Simulation summary

GGA-PBEsol predicts that the (100) surface of Na3In (I4/mmm) (4.8 Å film) (remark: doubtful) has a density of states within about 0.2 eV of the Fermi level of 0.682 states/eV per atom.